Calculated properties

| Compound | Case | Method | Remark | Result |
|---|---|---|---|---|
| amorphous In-Zn oxide (In:Zn = 2:1) | O atom (of a hydroxyl; neighbours Zn at 2.00 Å (which has 4 O), In at 2.18 Å (6 O), In at 2.26 Å (6 O); H at 1.011 Å; 1.01 Å from the defect) at interstitial H (charge +1; as a hydroxyl; nearest metals Zn at 2.3 Å, In at 2.6 Å, In at 2.7 Å, In at 2.8 Å and In at 2.8 Å) | r2SCAN ΔSCF | a learned potential made the glass; without the cell's charged background, about 0.2 eV higher per unit of positive charge | core-level O 1s binding-energy shift (relative to its element's mean in the defect-free film) 1.28 eV |
| wurtzite gallium mononitride | vacancy-fluorine pair (V_Ga–F_N), charge +2, spin 3/2, about Cs symmetry, nucleus: N with 3 Ga at 1.93 to 1.94 Å, with the most spin, mean of 3 alike | DD-PBE0 on HSE06 geometries | a state with opposed spins is lower; the ground state is unsure | isotropic ¹⁴N hyperfine coupling a 10.2 MHz; axial ¹⁴N hyperfine coupling b (A∥ = a + 2b) 12.9 MHz; quadrupole coupling eQVzz/h of ¹⁴N 4.40 MHz; net spin on the atom (in its Voronoi cell) 0.861 electrons |
| near-interfacial oxygen vacancy in the Al2O3/Si(001) system | in amorphous Al2O3, 6.7 Å from interface 1 (Al2O3 on the top Si(001) surface), site bonded to 3 Al | DFT-HSE06 | one site in one model | net spin moment (charge state +1) 1 μB; shortest distance across the vacancy, Al-Al (charge state +1) 2.79 Å; largest Hirshfeld spin of one atom, on Al (charge state +1) 0.33 μB |
| isolated Al atom on defective free-standing ML 1T-HfSe2 (one V_Se, upper Se sublayer) | - | RPBE on r2SCAN+rVV10 geometries | the same calculation in r2SCAN+rVV10 missed its lab check | binding energy (at its deepest site, against the free atom, positive if bound) 2.08 eV; energy relative to the free atom (at the transition state for passing through) -0.68 eV; energy relative to an adatom on the pristine sheet (at its deepest site) -0.10 eV; energy relative to an adatom on the pristine sheet (at the transition state for passing through) 1.30 eV |